According to r2SCAN+rVV10+SOC, Al substituting for Ge (site 1 of 2) in Ni2Ge (space group P-62m) (1 in 9) has a substitution energy of -0.29 eV.
According to rVV10, rhombohedral Cu2TeBr6 (space group R-3, no. 148) (remark: doubtful) has a hole mass (harmonic mean over directions) of 1.986 m_e.
According to DFT (r2SCAN), tetragonal CaScSb (space group I4/mmm, no. 139) has a volume of 27.7 Å³ per atom.
At the SCAN level, neutral antisite aluminum on the ruthenium sublattice (next to 8 Al) in tetragonal TiRu3Al2 (space group P4/mmm, no. 123) (24-atom cell, from the pure elements) (remark: doubtful: it includes the strain energy of another functional's geometry) shows a formation energy of -0.02 eV.
According to DFT (r2SCAN), the (010) facet of monoclinic Ca2PbSnO6 (space group P21/c, no. 14) (11.6 Å film) has an ionization energy of 6.43 eV.
According to PBEsol+SOC, β-USi2 (space group P6/mmm) has a magnetic moment of 0.34 μB per atom.
According to DFT (LDA), an aluminum atom occupying a zinc lattice site in cubic Cd3ZnSe4 (space group P-43m, no. 215) (1 in 4) has a substitution energy of 0.13 eV.
At the GAM level, Ca2SnS3O (space group Pmc21) (remark: doubtful: it includes the strain energy of another functional's geometry) shows an energy of mixing from Ca2SnO4 and Ca2SnS4 in the Pbam structure of 153.2 meV/atom.